When CaHg2SnO5 (calcium mercury tin oxide) in P3m1, no. 156 is calculated with MS2 (remark: doubtful: it includes the strain energy of another functional's geometry), the heat of formation is -1.12 eV atom⁻¹.
When Ge2BiSb3Te8 in Cm, no. 8 is calculated with vdW-DF2, the heat of formation is -0.14 eV atom⁻¹.